1. iridium (100) surface, bare before adsorption, with 6.8 × 10¹⁴ Cl atoms/cm² adsorbed, 1.18 nm² cell: r2SCAN+rVV10 mean Bader charge per added chlorine atom bonded to 2 Ir -0.38 e, d_Cl-Ir (avg.), added Cl bound to 2 Ir 2.391 Å
2. initially bare NiSi(010), in the setting Pnma, whose b is the shortest axis, after adsorbing 14.2 S per nm², 1.13 nm² cell: r2SCAN+rVV10 (remark: a rebuilt layer, which a real surface needn't reach; the starting surface has a lower form) mean Bader charge per added sulfur atom bonded to 2 Si -1.35 e, d_S-Si (avg.), added S bound to 2 Si 2.135 Å
3. tantalum (110) surface, bare before adsorption, with 6.5 × 10¹⁴ Cl atoms/cm² adsorbed, 0.92 nm² cell: r2SCAN+rVV10 mean Bader charge per added chlorine atom bonded to 3 Ta -0.70 e, d_Cl-Ta (avg.), added Cl bound to 3 Ta 2.564 Å
4. Br-substituted SrO-terminated tetragonal SrTiO3(001), initially bare, with 5.0 O per nm² each swapped for 2 Br, 1.21 nm² cell: r2SCAN+rVV10 (remark: a rebuilt layer, which a real surface needn't reach) mean Bader charge (added Br bonded to 3 Sr and 1 Ti, with at least one of those over 0.6 Å above it) -0.76 e, mean Br-Ti bond length (added Br bonded to 3 Sr and 1 Ti, with at least one of those over 0.6 Å above it) 2.882 Å, mean Br-Sr bond length (added Br bonded to 3 Sr and 1 Ti, with at least one of those over 0.6 Å above it) 3.067 Å